Computed values

[SCAN] Al3PAsSb (Cm, No. 8), neutral missing Sb atom (v_{Sb}), 36-atom supercell, elemental reference states (remark: doubtful: it includes the strain energy of another functional's geometry): formation energy = 3.37 eV
[PBE+D3] BiSb3Te6 (Cm, No. 8), neutral missing Sb atom (v_{Sb}) (site 3 of 3), 30-atom supercell, elemental reference states (remark: doubtful: it includes the strain energy of another functional's geometry): formation energy = 0.98 eV
[SevenNet-l3i5 (machine-learned potential)] Pb2SeSO6 (Pm, No. 6): formation energy = -1.17 eV/atom
[SevenNet-0 (machine-learned potential)] GaB3P4 (P-43m, No. 215): shear modulus (Hill average) = 41.85 GPa, Young's modulus (Hill average) = 111.1 GPa, highest zone-centre vibration of the computed cell = 554.4 cm⁻¹, energy of mixing from BP and GaP in the F-43m structure = 159.4 meV/atom, Poisson's ratio (Hill average) = 0.328, Vickers hardness (empirical estimate) = 6.319 GPa
[r²SCAN] KLaHf2O6 (Imm2, No. 44) (remark: doubtful: it includes the strain energy of another functional's geometry): formation energy = -3.52 eV/atom
[LDA] Zn2SSe (Pmc21): volume = 19.9 Å³/atom
[LDA] Cd2Al4S7O (R3m, No. 160): electron effective mass = 0.21 m_e
[GGA-PBEsol] TiTaC2 (R-3m): lattice constant a = 3.095 Å, lattice constant c = 15.11 Å
[GGA-PBE] hexagonal close-packed Pd(10-10) slab, 9.4 Å slab (remark: doubtful: the cells may differ in a second way, such as a distortion that only some of them made, so their differences needn't come from the stated change): work function = 5.13 eV [measured: Pd (phase not stated): work function 5.2 eV (approximate, in vacuum)]
[LDA] InGaSe2 (R3m, No. 160): formation energy = -0.50 eV/atom
[GGA-PBEsol] ScInN2(110) slab (P4/mmm, No. 123), 9.1 Å slab: surface energy = 1.04 J/m2
[HSE06+D3(BJ)] H-LaBO3(010) slab, 7.7 Å slab: computed band gap = 5.31 eV
[GGA-PBE] W2MoN3 (P3m1, No. 156), In-for-Mo substitution (In_{Mo}) (site 2 of 2), 1 of 8 replaced: lattice constant a = 2.951 Å, lattice constant c = 19.15 Å, mean distance from the doped site to its 4 nearest neighbours = 2.337 Å, change in volume per atom = 1.521 %
[r²SCAN] Zn2In2Se3S (P4/mmm, No. 123): density of states within about 0.4 eV of the Fermi level = 0.216 states/eV per atom, highest zone-centre vibration of the computed cell = 217.1 cm⁻¹
[GGA-PBE] Ta3Nb (Fm-3m): density of states within about 0.4 eV of the Fermi level = 1.341 states/eV per atom, shear modulus (Hill average) = 62.99 GPa, Young's modulus (Hill average) = 170.3 GPa, highest zone-centre vibration of the computed cell = 183.8 cm⁻¹, energy of mixing from Ta and Nb in the Im-3m structure = 0.005 meV/atom, Poisson's ratio (Hill average) = 0.352
[LAK] ZrTaC2 (P4/mmm), neutral Ta-on-Zr antisite, 32-atom cell, from the pure elements (remark: doubtful: it includes the strain energy of another functional's geometry): formation energy = 0.29 eV